Computed values

* monoclinic plutonyl sulfate (C2/c): r²SCAN+rVV10 formation energy from the elements -2.12 eV/atom
* triclinic PtW₈O₂₃ (P1): HSE06 hybrid DFT computed E_g 1.13 eV
* orthorhombic Tl₂TiO₅ (Pnma): r²SCAN+rVV10 mass per unit volume 8.75 g/cc, decomposition energy ΔE_d (compound minus competing phases) -17 meV atom⁻¹, atomisation energy per atom 4.80 eV/atom
* chalcopyrite cadmium silicon phosphide: derived from a search for surface states (r²SCAN) (remark: may differ on a face or cut of like energy) fraction of the bulk semilocal band gap retained at the surface 78 %